Computed values

formula  system  functional  remark  areal density of Zn(film)–Nb(electrode) contacts [per nm²]  shortest contact distance between film Zn and electrode Nb atoms [angstrom]  interatomic distance averaged over Zn(film)···Nb(electrode) contacts [angstrom]  areal density of Mg(film)–Nb(electrode) contacts [per nm²]  shortest contact distance between film Mg and electrode Nb atoms [angstrom]  interatomic distance averaged over Mg(film)···Nb(electrode) contacts [angstrom]
a shorted capacitor of wurtzite Zn0.67Mg0.33O (0001) between N-ended NbN(111) electrodes  8 cation planes thick, ordered alloy with zigzag chains of the rarer cation, rock-salt NbN strained to fit the film, abrupt single-domain model, at the interface that the polarization points toward  r2SCAN+rVV10  not checked against measurements; an electrode reconstructed  7.3  3.38  3.38  7.3  3.45  3.53